Calculated properties

When solid Ga2(C2H6NO)2(Me)4 (C2H6NO has SMILES CN(C)[O-]) (crystal of discrete molecules packed in P21/c, 2 f.u. in the primitive cell) is calculated with r2SCAN+rVV10//rev-vdW-DF2 (remark: the same calculation in rev-vdW-DF2 missed its lab check on differences between like compounds; melting and decomposition are ignored), the log₁₀(P_sat/Pa) at 25 °C is -1.4, the log₁₀(P_sat/Pa) at 75 °C is 1.2, the log₁₀(P_sat/Pa) at 125 °C is 3.2 and the T_sub at a vapor pressure of 1 Torr is 370 K.

When pristine monolayer hexagonal BN (h-BN), free-standing, with a single aluminum atom on it is calculated with RPBE on r2SCAN+rVV10 geometries (remark: not checked against measurements), the penetration barrier through the sheet from the landing site is 5.28 eV.

When AlMe3 adsorbed on α-quartz SiO2(0001) with 9.7 F per nm² (non-dissociative adsorption, θ = 0.70 nm⁻²) is calculated with ωB97M-V//r2SCAN+rVV10 (remark: not checked against measurements; at best metastable, as a reacted form is lower in r2SCAN+rVV10), the E(adsorbate/surface) − E(surface) − ½E(Al2Me6) is 0.03 eV.

When a C atom (in C4H4S; bonded to H and 2 C, and to Co of the surface; C-C 1.41 to 1.45 Å, C-surface Co 2.06 Å) of reacted thiophene (rearranged) on bare (0001)-oriented cobalt surface (1.19 nm⁻² coverage) is calculated with RPBE ΔSCF on r2SCAN+rVV10 geometries (remark: not checked against measurements; other products may be lower), the core-level C 1s binding-energy shift (relative to C bonded to H and 2 C in gaseous thiophene, after adding the adsorbate-free surface's work function) is -1.46 eV.

When gaseous Rh(NMe2)2 (name: bis(dimethylamido)rhodium) is calculated with PBE0-D3(BJ)//ωB97X-D3(BJ) (remark: not checked against measurements), the vertical ionization potential is 6.77 eV and the vertical electron affinity EA_v is 0.86 eV.

When an In atom (bonded to 5 O; 3.97 Å from the defect) at an O vacancy holding one H (charge -1; as H on metal; the missing O was bonded to 2 In and 2 Zn; nearest metals Zn at 2.1 Å, In at 2.2 Å, In at 2.3 Å, Zn at 2.3 Å and Ga at 3.4 Å) in amorphous InGaZnO₄ with a low mass density of 5.24 g cm⁻³ is calculated with r²SCAN (remark: such values missed their lab check, which had only other elements; a learned potential made the glass; it may ionize in a larger cell; metals trap two of the electrons, and in HSE06 such forms are almost never as stable as charge +1), the nuclear quadrupole interaction constant C_Q(¹¹⁵In) is -265 MHz and the EFG asymmetry parameter η is 0.66.

We ran ωB97M(2)//PBE0-D3(BJ) on the gas-phase reaction Be(NMe2)2 → BeH(NMe2) + MeN=CH2 (remark: not checked against measurements; the saddle lies below the separated products) and found that its single-step enthalpy barrier at 298 K is 170.9 kJ/mol.

When wurtzite Ga₀.₇₅Sc₀.₂₅N alloyed with Gd at 4.17% of the cation sites (zero external stress, random alloy modelled by one Ga₃₄Sc₁₂Gd₂N₄₈ SQS) is calculated with PBEsol (remark: not checked against measurements), the cell parameter a is 3.298 Å and the unit-cell dimension along the c axis is 5.209 Å.